crystal; space group; case; method; remark; result
Mo5Si3(101) [I4/mcm]/FeP2(010) [Pnnm] interface; -; -; r2SCAN+rVV10; this method failed a lab check: work of separation; ideal work of separation (W_sep) 3.23 J/m^2
Ta5Si3(101) [I4/mcm]/CuInTe2(110) [I-42d] interface, lattice match 2; -; -; r2SCAN+rVV10; -; "d_min (film–substrate) 2.40 Å; dipole potential step across the interface -0.645 eV"
CdS(11-20) [P63mc] on top of Ba4Sb2O(101) [I4/mmm]; -; -; r2SCAN+rVV10 with HSE06 band edges; -; "valence band step from Ba4Sb2O to CdS -2.34 eV; conduction band step from Ba4Sb2O to CdS -1.10 eV"
4H SiC(10-10)/AlGaN2(010) [Pmc21] [wurtzite (10-10)] interface; -; -; r2SCAN+rVV10; -; "ideal work of separation (W_sep) 2.58 J/m^2; d_min (film–substrate) 1.59 Å; dipole potential step across the interface 0.701 eV"
LiO(11-20) [P63/mmc]/ZnTe(110) [F-43m] interface; -; -; r2SCAN+rVV10; -; "ideal work of separation (W_sep) 0.522 J/m^2; d_min (film–substrate) 2.05 Å; dipole potential step across the interface -1.73 eV"
LiNi4Cd8; I4/mmm; (112) surface, no spin; DFT-r2SCAN; -; work function φ 3.98 eV
Na(110) [Im-3m]/YH2(110) [Fm-3m] interface; -; -; r2SCAN+rVV10; -; "ideal work of separation (W_sep) 0.741 J/m^2; d_min (film–substrate) 2.28 Å; contact potential difference 1.13 eV"
Si3N4(11-20) [P63/m] on top of Ba2ZnN2(110) [I4/mmm]; -; -; r2SCAN+rVV10 with HSE06 band edges; -; "valence band step from Ba2ZnN2 to Si3N4 -4.38 eV; conduction band step from Ba2ZnN2 to Si3N4 0.222 eV"
InSe(0001) [P-6m2]/Li2Te(111) [Fm-3m] interface; -; -; r2SCAN+rVV10; -; "ideal work of separation (W_sep) 0.229 J/m^2; d_min (film–substrate) 3.03 Å; dipole potential step across the interface 0.125 eV"
monolayer HfSe2 stacked on monolayer PtSSe; -; -; HSE06 with r2SCAN's spin-orbit shift; -; "computed E_g(PtSSe) 2.11 eV; computed E_g(HfSe2) 1.13 eV"
Ag3W on an amorphous Al2O3 substrate; -; -; DFT-r2SCAN; "a learned potential made the glass; this method failed a lab check: effective work function on HfO₂"; effective work function (EWF) 4.15 eV
Pm-3m RbMnF3(100) on Fm-3m PbSe(100); -; -; r2SCAN+rVV10; -; "ideal work of separation (W_sep) 0.905 J/m^2; d_min (film–substrate) 2.62 Å; dipole potential step across the interface 0.115 eV"
ScB2(0001) [P6/mmm]/Sr2B2O5(001) [P21/c] interface, lattice match 3; -; -; r2SCAN+rVV10; this method failed a lab check: work of separation; ideal work of separation (W_sep) 1.12 J/m^2
Lu3Si5/GaAs(001) metal-semiconductor junction; -; -; DFT-r2SCAN; -; interfacial energy γ 0.218 J/m^2
Ag(100) [Fm-3m]/ZnSb(010) [Pbca] interface; -; -; r2SCAN+rVV10; -; "d_min (film–substrate) 2.54 Å; dipole potential step across the interface -0.204 eV"
XeIF7(112) [I4/m] on top of Cu2O(110) [Pn-3m]; -; -; r2SCAN+rVV10 with HSE06 band edges; -; "valence band step from Cu2O to XeIF7 -2.46 eV; conduction band step from Cu2O to XeIF7 0.285 eV"
LiNbO2(0001) [P63/mmc] on top of WSe2(0001) [P63/mmc]; -; -; r2SCAN+rVV10 with HSE06 band edges; -; "valence band step from WSe2 to LiNbO2 1.06 eV; conduction band step from WSe2 to LiNbO2 2.00 eV"
ZrTe5(010) [Cmcm]/Cu(100) [Fm-3m] interface; -; -; r2SCAN+rVV10; -; "ideal work of separation (W_sep) 0.999 J/m^2; d_min (film–substrate) 2.43 Å; contact potential difference -0.160 eV"
Al(111) [Fm-3m]/Bi2Te2S(0001) [R-3m] interface; -; -; r2SCAN+rVV10; -; "d_min (film–substrate) 2.98 Å; dipole potential step across the interface -0.212 eV"
Sb(0001) [R-3m]/BaF2(111) [Fm-3m] interface; -; -; r2SCAN+rVV10; this method failed a lab check: work of separation; ideal work of separation (W_sep) 0.327 J/m^2
Gd/AlP(001) metal-semiconductor junction; -; -; DFT-r2SCAN; -; interfacial energy γ -2.13 J/m^2
Fd-3m Ge(100) on Pna21 MgSiN2(100); -; -; r2SCAN+rVV10 with HSE06 band edges; -; "valence band step from MgSiN2 to Ge 2.42 eV; conduction band step from MgSiN2 to Ge -2.50 eV"
GaS(0001) [P63/mmc]/NaInSe2(01-12) [R-3m] interface; -; -; r2SCAN+rVV10; -; "ideal work of separation (W_sep) 0.143 J/m^2; d_min (film–substrate) 3.42 Å; dipole potential step across the interface -0.0287 eV"
CaNiY; Cmcm, orthorhombic; -; DFT-r2SCAN; -; "adhesion work on the Ru(0001) surface (r2SCAN meta-GGA) 2.00 J/m^2; interfacial energy with Ru(0001) (r2SCAN) 1.26 J/m^2; r2SCAN wetting ratio with Ru(0001) 0.355"
bilayer TiSiTe; -; -; r2SCAN+rVV10; this method failed a lab check: work of separation; work of adhesion (W_ad) 0.464 J/m^2
PbZrO3(100) [Pbam]/SrZrO3(001) [Pnma] interface, lattice match 3; -; -; r2SCAN+rVV10; -; "ideal work of separation (W_sep) 0.970 J/m^2; d_min (film–substrate) 2.06 Å; dipole potential step across the interface 0.230 eV"
ThN(100) [Fm-3m]/Ag(111) [Fm-3m] interface, lattice match 2; -; -; r2SCAN+rVV10; -; "ideal work of separation (W_sep) 1.93 J/m^2; d_min (film–substrate) 3.07 Å; contact potential difference -2.02 eV"
CaO(001) with a Fe(110) overlayer; -; -; r2SCAN+rVV10; -; film–substrate separation 2.45 Å
CaNb2O6(010) [Pbcn] on top of GaP(110) [F-43m]; -; -; r2SCAN+rVV10 with HSE06 band edges; -; "valence band step from GaP to CaNb2O6 -3.72 eV; conduction band step from GaP to CaNb2O6 -0.648 eV"
Ti2AlN(0001) [P63/mmc]/InAs(111)A [F-43m] interface; -; -; r2SCAN+rVV10; -; "d_min (film–substrate) 2.59 Å; dipole potential step across the interface 0.762 eV"
BaSrTi2O6(110) [I4mm] [perovskite (100)] contacted by ScGe(010) [Cmcm]; -; -; r2SCAN+rVV10 with HSE06 band edges; this method failed a lab check: a barrier's change between two metals on one substrate; "E_c − E_F at the interface 0.121 eV; E_F − E_v at the interface 3.18 eV"
Mg3NF3(100) [Pm-3m]/SrZrO3(100) [Pm-3m] interface; -; -; r2SCAN+rVV10; -; "ideal work of separation (W_sep) 2.55 J/m^2; d_min (film–substrate) 2.15 Å; dipole potential step across the interface 0.565 eV"